With optB86b-vdW, we obtain for trigonal ordered Sn0.375Si0.125Ge0.5 (P3m1) a density of states within about 0.4 eV of the Fermi level of 0.096 states/eV per atom.
With r2SCAN meta-GGA, we obtain for a neutral V-on-Nb antisite in VTaNbC3 (P3m1) (24-atom cell) a density of states within about 0.4 eV of the Fermi level of 0.412 states/eV per atom.
Calculations on the neutral molybdenum self-interstitial in orthorhombic MoP (Amm2) ((10-10)-oriented, in-plane biaxial strain of +2%, supercell size 32 atoms) with MS2 yield a density of states within about 0.4 eV of the Fermi level of 0.452 states/eV per atom.
Calculations on a sheet of WMo3Se2Te6 with r2SCAN meta-GGA yield a density of states within about 0.4 eV of the Fermi level of 0.248 states/eV per atom.
With r²SCAN+D3(BJ)+SOC, we obtain for tungsten substituting for tantalum in monoclinic TiNb2TaC4 (P2/m) (sublattice concentration 1/4) a density of states within about 0.4 eV of the Fermi level of 0.333 states/eV per atom.
Calculations on Zr substituting for Ta (12-fold site) in Ta3B4 (Immm) (1 in 15) with AM05 yield a density of states within about 0.4 eV of the Fermi level of 0.252 states/eV per atom.
With r2SCAN meta-GGA, we obtain for tungsten substituting for niobium in rhombohedral Hf2Ti2NbN5 (R3m) (sublattice concentration 1/4) a density of states within about 0.4 eV of the Fermi level of 0.376 states/eV per atom.
With MS2, we obtain for WGeSi (I4mm) a density of states within about 0.4 eV of the Fermi level of 0.200 states/eV per atom.
With WC, we obtain for hexagonal NiCu9 (P-6m2) a density of states within about 0.4 eV of the Fermi level of 0.458 states/eV per atom and a largest spin moment on one atom of 0.012 μB.
With WC, we obtain for trigonal Ta2NbC3 (P-3m1) a density of states within about 0.4 eV of the Fermi level of 0.337 states/eV per atom.
Calculations on a neutral palladium-on-aluminum antisite in CsCl-type AlPd (32-atom host supercell) with AM05 yield a density of states within about 0.4 eV of the Fermi level of 0.322 states/eV per atom.
Calculations on HfSiTe (P4/nmm) with DFT-LDA yield a density of states within about 0.4 eV of the Fermi level of 0.233 states/eV per atom.
Calculations on trigonal Al2Cu (P-3m1) with DFT-LDA yield a density of states within about 0.4 eV of the Fermi level of 0.253 states/eV per atom.
Calculations on rhombohedral Bi2ScTiO6 (R3) with optB86b-vdW yield a density of states within about 0.4 eV of the Fermi level of 0.276 states/eV per atom.
With DFT (PBEsol), we obtain for Fe substituting for Ni (site 2 of 2) in Ni3Al5 (C2/m) (8.33% Fe) a density of states within about 0.4 eV of the Fermi level of 0.455 states/eV per atom, a spin polarisation near the Fermi level of -9.24 %, a net spin moment of the cell of 1.415 μB and a largest spin moment on one atom of 1.386 μB.
With DFT-LDA, we obtain for Cd substituting for Ga in InGaPSb (R3m) (1 in 7) a density of states within about 0.4 eV of the Fermi level of 0.162 states/eV per atom.